{"compound": "amorphous In2O3 (a-In2O3)", "system": "O atom (neighbours In at 2.09 Å (which has 5 O), In at 2.18 Å (5 O), In at 2.29 Å (5 O), In at 2.45 Å (7 O); 2.47 Å from the defect) at an O vacancy holding one H (charge +1; as H on metal; the missing O was bonded to 3 In; nearest metals In at 1.6 Å, In at 2.2 Å, In at 2.4 Å, In at 3.1 Å and In at 3.8 Å)", "method": "HSE06 on r2SCAN geometries", "remark": "such values missed their lab check; a learned potential made the glass; includes a lasting rearrangement of the glass", "¹⁷O QCC (C_Q) [MHz]": 3.17, "η (EFG)": 0.32}
{"compound": "Cu(111) (clean surface)", "system": "inhibitor layer of (dimethylamino)dimethyl(octyl)silane (bound by SiMe2(nOct)(NMe2) → SiC12H28N* + ½ H2), 1.48 nm² of surface per supercell", "method": "RPBE//r2SCAN+rVV10", "remark": "r2SCAN+rVV10 missed its lab check on layers' densities and losses", "ΔE per molecule added, θ = 0 → 0.7 nm⁻² [eV]": 2.17, "ΔE per molecule added, θ = 0.7 → 1.3 nm⁻² [eV]": 2.41, "ΔE per molecule added, θ = 1.3 → 2 nm⁻² [eV]": 2.50}
{"compound": "CH3NH2* → CH3NH* + H* on Ru(10-15)", "method": "rev-vdW-DF2", "nitrogen-hydrogen distance in the activated complex (bond being broken) [Å]": 1.43, "magnitude of the imaginary frequency at the transition state in the rigid-slab approximation [cm-1]": 1159, "net QTAIM charge on the adsorbate in the transition state [e]": -0.11, "ZPVE correction to the forward barrier height [eV]": -0.18}
{"compound": "gas-phase dissociative ionization e⁻ + SiI(OMe)2 → SiI(OMe)⁺ + OCH3 + 2 e⁻", "method": "ωB97M-V//ωB97X-D3(BJ)", "remark": "not checked against measurements", "thermochemical threshold at 0 K [eV]": 11.49}
{"compound": "N on O's site in amorphous InGaZnO4 of low density (5.24 g/cm³)", "system": "at an O site originally bonded to Ga at 1.86 Å, Ga at 1.90 Å, Zn at 2.03 Å, Zn at 2.27 Å", "method": "HISS", "remark": "a learned potential made the glass; not checked against measurements, and a related check on crystals missed; one site in one model", "V_O filling energy per ½N2 (charge 0 vacant, -1 occupied, εF at the CBM, negative if energy is released) [eV]": -1.43, "V_O filling energy per ½N2 (charge +2 vacant, -1 occupied, εF at the CBM, negative if energy is released) [eV]": -1.48}
{"compound": "a-Al2O3 slab with 7.2 surface OH per nm²", "system": "reaction [CHO2]* + Mo(CO)6 → [CHO2]Mo(CO)5* + CO at a full inhibitor layer of HCOOH (bound by HCOOH + OH* → CHO2* + H2O; 4.5 per nm²), supercell area 1.11 nm², p_gas = 10 Pa", "method": "transition-state theory on optB88-vdW//r2SCAN+rVV10", "remark": "not checked against measurements; one patch of a glass that a learned potential made; the slab has a lower form; with estimated vibrations", "log10 of the net rate per site in s⁻¹ at 150 °C, ignoring competing reactions": -7.1, "log10 of the net rate per site in s⁻¹ at 250 °C, ignoring competing reactions": -5.7, "log10 of the net rate per site in s⁻¹ at 350 °C, ignoring competing reactions": -4.8}
{"compound": "cubic Al", "space_group": "Fm-3m", "system": "(111) cleavage through a layer of substitutional Ni on Al sites, nickel sheet concentration 3.63/nm², equivalent to 1 in every 4 primitive planar cells, neutral supercell, split at an interlayer distance of 2.30 Å", "method": "r2SCAN", "remark": "not checked against measurements", "Griffith work of fracture after relaxation (both fracture surfaces together) [J/m²]": 1.983}
{"compound": "Co(0001) (clean surface)", "system": "reaction HfI4 → HfI3* + I*, supercell area 0.84 nm², p_gas = 10 Pa", "method": "transition-state theory on r2SCAN+rVV10", "remark": "this method missed its lab check on sticking probabilities; the product can fall back, so it assumes a further step that takes 1 s", "log10 of the net rate per site in s⁻¹ at 150 °C, ignoring competing reactions": -1.2, "log10 of the net rate per site in s⁻¹ at 250 °C, ignoring competing reactions": -1.0, "log10 of the net rate per site in s⁻¹ at 350 °C, ignoring competing reactions": -0.8, "log10 of the net rate per site in s⁻¹ at 450 °C, ignoring competing reactions": -0.7}
{"compound": "pair of neutral Ru and Xe atoms in vacuum", "system": "minimum-energy electronic state among those found", "method": "scalar-relativistic r2SCAN", "HOMO energy at 2.4 Å [eV]": -3.50, "HOMO energy at 2.6 Å [eV]": -3.98, "HOMO energy at 2.8 Å [eV]": -4.18, "HOMO energy at 3 Å [eV]": -4.22, "HOMO energy at 3.25 Å [eV]": -4.20}
{"compound": "Si(001)-(2×1):H surface, apart from the reacting sites", "system": "reaction Si3H8(g) → Si2H5* + SiH3* (dissociative adsorption) at the two atoms of one dimer (bare Ge and bare Ge), slab model with a 2.36 nm² lateral cell", "method": "transition-state theory on ωB97M-V//r2SCAN+rVV10", "remark": "r2SCAN+rVV10 missed its lab check on barriers", "base-10 logarithm of the rate constant (s⁻¹) at 800 °C, with the adsorbed state as the initial state": 9.6, "base-10 logarithm of the rate constant (s⁻¹) at 1000 °C, with the adsorbed state as the initial state": 9.8}
{"compound": "pair of neutral Si and As atoms in vacuum", "system": "lowest-lying state found, classical elastic scattering, repulsive part of the interaction, vs. relative kinetic energy", "method": "scalar-relativistic ωB97M-V", "remark": "not checked against measurements", "diffusion cross section at 100 eV [Å²]": 3.30, "diffusion cross section at 300 eV [Å²]": 1.90, "diffusion cross section at 1000 eV [Å²]": 0.966, "diffusion cross section at 3000 eV [Å²]": 0.447}
{"compound": "Si(100)-(2×1):Cl with Cl–Si–Si–Cl dimers", "system": "O atom (in CH2O2; bonded to C, and to Si of the surface) of reacted HCOOH (inserted into a surface Si-Si bond), surface coverage 0.85 nm⁻²", "method": "PBEsol ΔSCF on r2SCAN+rVV10 geometries", "remark": "other products may be lower", "O 1s XPS binding energy referred to the vacuum level of the surface before adsorption and calibrated to a single measured peak [eV]": 537.35}
{"compound": "SiCl3(CH2CH2CH3)···Si(OCH3)(OSiH3)3 reactant complex on the gas-phase pathway to SiCl2(OCH3)(CH2CH2CH3) + SiCl(OSiH3)3", "system": "singlet; second reactant: a molecular model of a methoxy group; surface modeled: silica", "method": "ωB97X-D3(BJ)", "interatomic distance R(Si-Cl) for the bond cleaved during the reaction [Å]": 2.04, "Mayer bond order for the silicon–chlorine bond that undergoes cleavage in the reaction": 1.14, "interatomic distance R(Si-O) for the bond cleaved during the reaction [Å]": 1.63, "Mayer bond order for the silicon–oxygen bond that undergoes cleavage in the reaction": 1.20, "Si-O internuclear distance for the bond formed in going from reactants to products [Å]": 3.64, "Mayer bond index of the Si-O bond that the reaction creates": 0.00}
{"compound": "gas-phase reaction Ta(OH) → Ta + OH", "method": "a collision-limit estimate on r2SCAN-D4//PBE0-D3(BJ)", "remark": "not checked against measurements; spin-orbit coupling is treated only roughly", "upper limit of log10 k∞ (k∞ in s⁻¹) at 200 °C": -34.3, "upper limit of log10 k∞ (k∞ in s⁻¹) at 300 °C": -25.6, "upper limit of log10 k∞ (k∞ in s⁻¹) at 400 °C": -19.4}
{"compound": "monoclinic HfO2", "system": "Ru interstitial (Ru_i), net magnetization 1 μB (q = +3), 2 μB (q = +2)", "method": "HISS", "remark": "a lower electronic state was found; the spin is unsure; such barriers missed their lab check, and real ones can be far lower", "Marcus activation energy for electron capture by the defect in charge state +3 [eV]": 0.72}
{"compound": "Li2AuGa", "space_group": "F-43m", "method": "r2SCAN", "remark": "not checked against measurements", "Li s-orbital share of the PDOS at EF [%]": 6, "Li-p fraction of the projected DOS at the Fermi energy [%]": 5, "Au s-orbital share of the PDOS at EF [%]": 4, "Au-p fraction of the projected DOS at the Fermi energy [%]": 6, "Au d contribution to the projected density of states at the Fermi level [%]": 10, "Ga s-orbital share of the PDOS at EF [%]": 5}